Computed values

1. rearranged form of amorphous HfO2 with F, then modified (O replaced by 2 F: 5.0 per nm²), recoil ejection of HfF5 from the surface, kick along the outward normal to the group HfF5 as a whole with ligands that it shared with its neighbours, which has 2 Hf-F and 4 F-Hf bonds to the surface and whose Hf lies 1.82 Å below the highest atom, 1.19 nm² cell at 0 K, one trajectory after a recoil of 7.741 eV, the departing fragment being the kicked atoms with any ligands that hung on them, less any that have broken away: r2SCAN molecular dynamics (remark: may be off, as the trajectory didn't conserve energy well; a learned potential made the glass) rise of the leaving fragment at t = 23.04 fs 0.51 Å, rise of the leaving fragment at t = 53.04 fs 1.02 Å, rise of the leaving fragment at t = 89.04 fs 1.51 Å, rise of the leaving fragment at t = 140.04 fs 2.02 Å, rise of the leaving fragment at t = 212.04 fs 2.50 Å, rise of the leaving fragment at t = 314.03 fs 3.01 Å
2. hydroxylated α-cristobalite SiO2(101) (4.9 OH/nm², as single silanols) with 2.5 HCl/nm² added, recoil ejection of H3O from the surface, kick along the outward normal to the group H3O as a whole, which has no covalent bonds to the surface and whose O lies 0.99 Å below the highest atom, 1.63 nm² cell at 0 K, one trajectory after a recoil of 1.678 eV, the departing fragment being the kicked atoms with any ligands that hung on them, less any that have broken away: r2SCAN molecular dynamics (remark: may be off, as the trajectory didn't conserve energy well) rise of the leaving fragment at t = 13.3 fs 0.54 Å, rise of the leaving fragment at t = 26.8 fs 1.04 Å, rise of the leaving fragment at t = 40.48 fs 1.51 Å, rise of the leaving fragment at t = 57.08 fs 2.02 Å, rise of the leaving fragment at t = 76.22 fs 2.54 Å, rise of the leaving fragment at t = 96.54 fs 3.02 Å
3. initially clean Al(100) surface with F at a coverage of 3.1 × 10¹⁴ cm⁻², recoil ejection of AlF from the surface, 8.665 eV recoil of AlF as a whole along the outward surface normal, 3 Al-F bonds to the surface, Al 1.62 Å below the highest atom, 1.27 nm² cell, 0 K, single trajectory, departing fragment = kicked atoms plus any ligands still attached, minus any atoms that broke away: r2SCAN molecular dynamics rise of the leaving fragment at t = 8.83 fs 0.51 Å, rise of the leaving fragment at t = 20.6 fs 1.06 Å, rise of the leaving fragment at t = 35.71 fs 1.51 Å, rise of the leaving fragment at t = 182.38 fs 2.05 Å, rise of the leaving fragment at t = 199.02 fs 2.52 Å, rise of the leaving fragment at t = 335.87 fs 3.02 Å
4. initially bare TiN(100), then modified (N replaced by O: 8.4 per nm²), recoil ejection of TiO3 from the surface, kick along the outward normal to the group TiO3 as a whole with ligands that it shared with its neighbours, which has 2 Ti-N and 12 O-Ti bonds to the surface and whose Ti lies 0.36 Å below the highest atom, 0.71 nm² cell at 0 K, one trajectory after a recoil of 23.21 eV, the departing fragment being the kicked atoms with any ligands that hung on them, less any that have broken away: r2SCAN molecular dynamics rise of the leaving fragment at t = 80.59 fs 3.55 Å, rise of the leaving fragment at t = 104.56 fs 4.01 Å, rise of the leaving fragment at t = 167.63 fs 5.18 Å, rise of the leaving fragment at t = 170.15 fs 5.21 Å, rise of the leaving fragment at t = 199.08 fs 5.50 Å